Computed values

## the second transition state in the aqueous cleavage of the Si-N bond of Si(NHSiH3)2(OH)-NHSiH3 (a cluster model of silicon nitride) by HF2⁻ with NH4⁺, 3 further explicit waters, etchant at 1 mol/L, its parts already together, associative path; at this point: Si-N breaks
B3LYP-D4/C-PCM results
internuclear distance of the scissile Si–N bond to the leaving group: 2.678 Å
magnitude of the unstable-mode frequency: 56 cm-1

## α-Al2O3, complex of Zn substituting for Al and interstitial H (Zn_Al–H_i), charge 0, C1 symmetry, local vibrational mode: the highest of 3, mainly a stretch of O-H
r²SCAN results
remark: rough, as the stretch pulls hard on its neighbours
harmonic vibrational frequency: 3192 cm-1
ω_harm (defect H → D): 2327 cm-1
harmonic wavenumber after ¹⁶O → ¹⁸O isotopic substitution of one oxygen atom 0.99 Å from the defect's hydrogen: 3181 cm-1

## In-Ga-Zn oxide (amorphous, 4:2:3 metal atomic ratio), Zn atom (bonded to 5 O at 2.03 to 2.13 Å), defect-free, melt-quenched sample 2
r²SCAN results
remark: such values missed their lab check; a learned potential made the glass
nuclear quadrupole coupling constant C_Q of ⁶⁷Zn: 6.3 MHz
ηQ: 0.87

## P42/nmc ZrO2 containing 6.25 cation% Sn and non-compensating O vacancies on 3.12% of the O sublattice, fully relaxed Zr30Sn2O62 supercell, one special quasi-random structure
r2SCAN+rVV10 results
remark: not checked against measurements
calculated Eg (counting any defect levels): 3.05 eV

## bond scission of adsorbed CF3C(O)O that gives CF3CO* and O* on ruthenium (0001)
optB88-vdW//rev-vdW-DF2 results
remark: the same calculation in rev-vdW-DF2 missed its lab check
ETS − EIS, with the adsorbed reactant as initial state: 0.75 eV

## amorphous TiO2 with 4.1 OH per nm², carrying the product of Ru(dmbd)(CO)3 → Ru(dmbd)(CO)2* + CO, reaction Ru(dmbd)(CO)2* + H2 → Ru(dmbd)(CO)(H2)* + CO, 1.46 nm² cell
r2SCAN+rVV10 results
remark: not checked against measurements; one patch of a glass that a learned potential made; the ligand could probably leave far faster unaided
Ea from the adsorbed state: 1.91 eV
ETS relative to the separated reactants: 1.65 eV

## gas-phase dissociation Mo(C4H6)(CO)2 → Mo(CO)2 + 1,3-C4H6, ligand: butadiene
r2SCAN-D4//ωB97X-D3(BJ) results
remark: not checked against measurements; a ground state's spin is unsure
ΔE_diss(0 K): 3.00 eV

## adsorbed atomic Cl on Si-terminated, (112)-oriented tetragonal MoSi2 predosed with F to a coverage of 9.7 × 10¹⁴ atoms/cm², slab cell with a surface area of 1.24 nm²
rev-vdW-DF2 results
remark: the surface itself rearranges; the layer rearranges into a higher form than its reference, and a lower one may exist; may include a further rebuilding of the surface
net Bader charge of the adsorbate: -0.69 e
ΔWF on adsorption: 0.06 eV
highest harmonic vibrational frequency of the adsorbate: 337 cm-1

## In-Ga-Zn oxide (amorphous, 1:3:2 metal atomic ratio), O atom (bonded to 1 Ga and 2 Zn; 1.61 Å from the defect) at interstitial H (charge -1; as a hydroxyl; nearest metals Ga at 2.4 Å, Zn at 2.5 Å, Zn at 2.5 Å, Zn at 2.7 Å and Ga at 2.7 Å)
r²SCAN results
remark: not checked against measurements; a learned potential made the glass; metals trap two of the electrons, and in HSE06 such forms are almost never as stable as charge +1; includes a lasting rearrangement of the glass; without the cell's charged background, about 0.2 eV higher per unit of positive charge; with the core hole its sign may differ
O 1s BE shift (initial state only) vs. mean O BE of the defect-free film: -0.17 eV
defect-induced initial-state shift in the O 1s binding energy of the same atom: 0.21 eV

## Al(CH3)Cl2 on the (111) surface of nickel
rev-vdW-DF2 results
remark: a bond is so stretched that an adsorbate may be little more than its pieces; some starts fell apart, so it may be short-lived
shortest Al-Ni distance (adsorbate Al, surface Ni): 2.31 Å
shortest Cl-Ni distance (adsorbate Cl, surface Ni): 2.29 Å
intra-adsorbate Al–C bond length: 1.95 Å
intra-adsorbate C–H bond length: 1.10 Å
intra-adsorbate Al–Cl bond length: 2.26 Å

## the reaction SiH2F* → SiHF* + H* on Si-terminated NbSi2(10-12)
harmonic transition-state theory on rev-vdW-DF2 results
remark: this method missed its lab check on barriers; further bonds break past the saddle
log10(kf/s⁻¹) at 200 °C: 12.7
log10(kf/s⁻¹) at 300 °C: 12.7
log10(kf/s⁻¹) at 400 °C: 12.8

## gaseous CrF3
PBE0-D3(BJ) results
central-atom-to-ligand Cr-F distance: 1.722 Å
IAO net atomic charge on the central chromium atom: 1.60 e
net Bader charge on the Cr center: 1.91 e

## initially bare Cu(110), after adsorbing 8.4 F per nm², 0.72 nm² cell
r2SCAN+rVV10 results
mean Bader charge before modification of surface Cu bonded to 1 F of the added atoms: -0.01 e
mean net atomic charge (Bader) after modification, surface Cu with 1 added F neighbours: 0.27 e
average backbond length to Cu before the modification for surface Cu bound to 1 of the added F (intact backbonds only): 2.490 Å
average backbond length to Cu after the modification for surface Cu bound to 1 of the added F (intact backbonds only): 2.506 Å

## intermediate in the aqueous oxidation of the Si-Ge bond of Si(GeH3)(OH)2-GeH3 (a cluster model of SiGe) by H2O2 with HF, 3 further explicit waters, etchant at 1 mol/L, its parts already together, multistep oxidation; at this point: adduct
ωB97M-V/SMD//B3LYP-D4 results
Wiberg bond order (WBO) of the silicon–germanium bond to the leaving group: 0.91
IAO net charge q(Si) of the central atom: 1.11 e
leaving-germanium IAO charge: 0.16 e

## [Cd(NO3)(H2O)5]⁺(aq) + NO3⁻(aq) ⇌ [Cd(NO3)2(H2O)4](aq) + H2O, ligand, in any protonation state: nitrate
LC-ωPBE-D3(BJ)/SMD//B3LYP-D4 with no outer waters results
remark: the same calculation in ωB97M-V/SMD missed its lab check; the method's mean absolute error on like measurements is 8.8 log units
log10 K_assoc at T = 25 °C: 0.5

## gas-phase dissociative electron attachment e⁻ + BCl2(NHMe) → BCl(NHMe)⁻ + Cl
B2GP-PLYP-D3(BJ)//ωB97X-D3(BJ) results
remark: not checked against measurements
thermodynamic energy threshold E_thr at 0 K: 4.53 eV

## β-Si3N4 [P63/m], complex of Ge substituting for Si and O substituting for N (Ge_Si–O_N), charge -1, on the N site with 3 Si at 1.73 Å, atom: O with 2 Si at 1.63 to 1.64 Å, part of the defect
HSE06 ΔSCF on r2SCAN geometries results
remark: such values missed their lab check
O 1s core-level binding energy shift relative to substitutional O on the N site in charge state +1: -2.97 eV

## H + Ge system (two neutral atoms in free space), lowest state found, repulsive part of V(R), classical collision of moving H with stationary Ge, lab-frame projectile energy
scalar-relativistic r2SCAN results
remark: not checked against measurements
nuclear stopping cross section at 101 eV: 2.31 eV Å²
nuclear stopping cross section at 304 eV: 3.03 eV Å²
nuclear stopping cross section at 1014 eV: 3.62 eV Å²
nuclear stopping cross section at 3042 eV: 3.40 eV Å²

## amorphous In-Ga-Zn oxide (In:Ga:Zn = 1:1:4), 13 O atoms (those within 4 Å of the defect) at an O vacancy holding one H (charge +1; as H on metal; the missing O was bonded to 4 Zn; nearest metals Zn at 2.1 Å, Zn at 2.3 Å, Zn at 2.4 Å, Zn at 2.6 Å and Zn at 3.3 Å)
r²SCAN results
remark: not checked against measurements; a learned potential made the glass; includes a lasting rearrangement of the glass; without the cell's charged background, about 0.2 eV higher per unit of positive charge
average initial-state O 1s BE shift vs. the same atoms in the defect-free cell: 0.20 eV

## Al [Fm-3m], under equibiaxial tensile strain in the (100) plane, relaxed along the normal
r²SCAN results
length of the most stretched Al–Al bond at 0% biaxial strain: 2.820 Å
length of the most stretched Al–Al bond at 0.8% biaxial strain: 2.843 Å
length of the most stretched Al–Al bond at 2% biaxial strain: 2.876 Å
length of the most stretched Al–Al bond at 4% biaxial strain: 2.933 Å
length of the most stretched Al–Al bond at 6% biaxial strain: 2.989 Å
length of the most stretched Al–Al bond at 8% biaxial strain: 3.046 Å

## Si(100)-p(2×2) (clean, buckled dimers), C atom (in C4H10AlO; bonded to 3 H and Al) of reacted AlMe2(OiPr) (split into C4H10AlO (on Si) and CH3 (on Si)), at a coverage of 0.85/nm²
r2SCAN ΔSCF on r2SCAN+rVV10 geometries results
remark: its lab check passed, but had no case like this; other products may be lower
C 1s core-level binding energy (CLBE, from the surface's pre-adsorption vacuum level, aligned to one measured peak): 289.02 eV

## migration of O along a Σ3 [1-10](111) symmetric tilt grain boundary in fcc-Rh
r²SCAN results
remark: this method missed its lab check
diffusion activation energy along [1-10], including any defect formation: 1.42 eV
diffusion activation energy along [11-2], including any defect formation: 1.42 eV
activation energy in the easiest direction minus the bulk value: -0.11 eV
activation enthalpy of s·δ·Dgb relative to volume diffusion, lowest-energy direction: -0.14 eV

## oxygen vacancy in amorphous mixed Ga–Zn oxide, metal ratio Ga:Zn = 1:5, average over samples
HSE06 results
remark: a learned potential made the glass; not checked against measurements
long-range migration enthalpy Em from the ground-state site, q = +2: 1.51 eV

## reaction (Cp)* → cyclo[CCHCHCHCH]* + H* on Al-terminated θ-CuAl2(001)
r2SCAN+rVV10//rev-vdW-DF2 results
remark: the same calculation in rev-vdW-DF2 missed its lab check; a much lower path may exist
ETS − EIS, with the adsorbed reactant as initial state: 1.23 eV

## gas-phase reaction [Zr(NH2)4]2 → 2 Zr(NH2)4
a collision-limit estimate on CCSD(T)//PBE0-D3(BJ) results
remark: not checked against measurements
log10 of an upper bound on the high-pressure rate constant in s⁻¹ at 200 °C: 1.6
log10 of an upper bound on the high-pressure rate constant in s⁻¹ at 300 °C: 5.0
log10 of an upper bound on the high-pressure rate constant in s⁻¹ at 400 °C: 7.3

## an O vacancy holding one H in amorphous In-Ga-Zn oxide (In:Ga:Zn = 2:1:2), mean over sites
r2SCAN + transition-state theory results
remark: a learned potential made the glass; not checked against measurements; in r2SCAN it would probably ionise first at some sites
log10 rate constant (s⁻¹) at 100 °C for transfer of H from metal to oxygen forming OH, lowest-barrier path, charge state +1: -2.3
log10 rate constant (s⁻¹) at 250 °C for transfer of H from metal to oxygen forming OH, lowest-barrier path, charge state +1: 2.1
log10 rate constant (s⁻¹) at 400 °C for transfer of H from metal to oxygen forming OH, lowest-barrier path, charge state +1: 4.6

## HfZrO4 [Cmmm], Ti on Zr's site
r2SCAN with HSE06 band edges + a polaron self-interaction correction results
remark: less sure for a partly filled d or f shell; a charge may not be stable; the host's gap may be too narrow; this method missed its lab check
ε(0/+1) − Ev: 0.60 eV
Ec − ε(0/+1): 4.70 eV

## gaseous RuBr, name: ruthenium monobromide
r2SCAN-D4//ωB97X-D3(BJ) results
remark: not checked against measurements; includes a large, rough spin-orbit shift
vertical ionisation energy (VIE): 8.04 eV
adiabatic ionization potential: 7.95 eV
adiabatic electron affinity: 1.53 eV

## C54 TiSi2(001) under a thin melt-quenched Al2O3 layer, layer of 51 atoms per nm², mean of 2 samples, 157 Å² surface cell, with a the shortest axis and c the longest
r²SCAN results
remark: not checked against measurements; a learned potential made the layer; the bare face reconstructs in this cell
share of surface-reflected electrons that conserve k∥: 0.53
electron band-switching probability on reflection: 0.38

## aqueous conversion of [Hf(OH)4(H2O)2] and C3H7NO2 into [Hf(C3H6NO2)(OH)3(H2O)] with elimination of 2 H2O, ligand, in any protonation state: L-alaninate
DLPNO-CCSD(T)/CBS//B3LYP-D4 plus ωB97M-V/SMD solvation with no outer waters results
remark: not checked against measurements, and ωB97M-V/SMD's mean absolute error on binding constants is 8.1 log units
log_10 K (25 °C): 7.5

## the gas-phase reaction CH2ICHO → CH2CHO + I
RPBE//PBE0-D3(BJ) results
ΔH_298K of reaction: 168.6 kJ/mol

## 180° DW parallel to (11-20) in R3c LiNbO3, 180° Y wall under +3% basal-plane biaxial strain
PBEsol results
domain wall width (2ξ, tanh profile): 2.6 Å